First-principles data

Σ5 (430)/(100)[001] asymmetric tilt grain boundary in diamond-cubic C by DFT-PBEsol (remark: not checked against measurements) => work of separation 8.44 J/m²
polar orthorhombic (Pca21) ZrO2 with Al on 6.25% of the cation sites and compensating vacancies on 1.56% of the O sites, (111) film at 0% biaxial strain, one quasi-random Zr30Al2O63 cell, single domain, axis 1 the long one and 3 along the polarization as counted from fluorite by DFT (r2SCAN) (remark: not checked against measurements; functionals disagree widely) => piezoelectric constant d33,f of a clamped film (along its normal) -2.99 pm/V
ZnO (wurtzite), Mg content 50% of cation sites, (0001) film at 0% biaxial strain, one quasi-random Zn24Mg24O48 cell, uniform polarization reversal through the layered hexagonal structure by DFT-PBEsol (remark: not checked against measurements) => switching barrier 170.8 meV per formula unit, energy of the reversed state relative to the start, with the dopants left in place 0.0 meV per formula unit
asymmetric Σ9 [1-10] tilt boundary in face-centred cubic aluminum with boundary plane (11 11 -1) in one grain and (-1-11) in the other by DFT (r2SCAN) => radius of the largest interstitial hole, to the nearest nucleus 2.22 Å
the reaction Ta(CH3)3Cl2* → Ta(CH3)2Cl2* + CH3* on Si-terminated TaSi2(10-12) by rev-vdW-DF2 => Ta-C distance in the transition state (breaking bond) 3.19 Å, magnitude of the transition state's imaginary frequency (rigid slab) 151 cm-1, net Bader charge on the adsorbate in the transition state -1.18 e, zero-point correction to the forward barrier -0.04 eV
the reaction Cu(P(CH3)3)(acac)* → Cu(P(CH3)3)* + acac* on Al-terminated θ-CuAl2(001), acac: acetylacetonate by harmonic transition-state theory on optB88-vdW//rev-vdW-DF2 (remark: the same calculation in rev-vdW-DF2 missed its lab check on barriers; the surface itself rearranges; the barrier may be too low, as DFT didn't follow the whole path) => log10 of the backward rate constant in s⁻¹ (300 °C, per site at unit coverages) 5.6
gaseous InF3(PMe3) by PBE0-D3(BJ) => In-F distance (centre to ligand) 1.961 Å, In-P distance (centre to ligand) 2.586 Å, intrinsic atomic orbital charge on the central In 1.42 e, Bader charge on the central In 1.91 e
monoclinic HfO2 in P21/c, C on O's site next to In on Hf's site, charge +3, at a 3-fold site of O, C1 symmetry, local vibrational mode: the 3rd highest of 3 by DFT (r2SCAN) (remark: its lab check passed, but had no case like this; the structure may be metastable in r2SCAN) => harmonic wavenumber 871 cm-1, harmonic wavenumber (¹³C in place of ¹²C at the defect's C) 854 cm-1
the gas-phase ion-pair formation e⁻ + MoF4(OH) → MoF4⁺ + OH⁻ + e⁻ by ωB97M-V//ωB97X-D3(BJ) (remark: not checked against measurements) => thermochemical threshold energy at 0 K 11.13 eV
zinc-blende InP in F-43m, Ag on In's site, charge -2, no free-carrier scattering, 1e20 defects/cm³ by HSE06 (partly with r2SCAN force constants) + T-matrix and Boltzmann transport (remark: the same calculation in r2SCAN missed its lab check on dopants that give free carriers; the defect's scattering is probably a little low; the change in the bonds probably reaches beyond the atoms calculated) => lattice thermal conductivity at 300 K (free paths limited by boundaries to 20 nm) 3.85 W/(m K), lattice thermal conductivity at 300 K (free paths limited by boundaries to 100 nm) 8.91 W/(m K), lattice thermal conductivity at 300 K (free paths limited by boundaries to 1000 nm) 19.6 W/(m K)
a-InGaO (In:Ga = 3:1), O atom (bonded to 2 In and 1 Ga at 1.84 to 2.16 Å), defect-free, quenched sample 3 by DFT (r2SCAN) (remark: such values missed their lab check; a learned potential made the glass) => quadrupole coupling C_Q of ¹⁷O 5.28 MHz, field-gradient asymmetry η 0.55
aqueous cleavage of the Si-Si bond of Si(OSiH3)(SiH3)2-SiH3 (a cluster model of silicon under its native oxide) by HF, 3 further explicit waters, etchant at 1 mol/L, associative path by ωB97M-V/SMD//B3LYP-D4 (remark: this method missed its lab check) => Gibbs energy of the reactant complex relative to the separated reactants (25 °C) 30.9 kJ/mol, Gibbs energy of the first transition state relative to the separated reactants (Si-F forms and 2 H transfers, 25 °C) 67.0 kJ/mol, Gibbs energy of the intermediate relative to the separated reactants (adduct, 25 °C) 56.2 kJ/mol, Gibbs energy of the second transition state relative to the separated reactants (Si-Si breaks and 2 H transfers, 25 °C) 97.0 kJ/mol, Gibbs energy of the product complex relative to the separated reactants (25 °C) -76.5 kJ/mol